Calculated properties

Task: estimate the PBEsol ΔSCF on r²SCAN+rVV10 geometries result for a Xe atom (no bond to the surface) of reacted XeF2 (split into Xe (with no bond to the surface) and 2 × F (on Hf)) on HfO₂(001) (monoclinic, hydroxylated, bridging OH at 7.6 nm⁻²) (adsorption density 0.95 nm⁻²) (remark: not checked against measurements; other products may be lower).
Answer: core-level Xe 3d5/2 binding-energy shift (relative to Xe bonded to 2 F in gaseous XeF2) -4.21 eV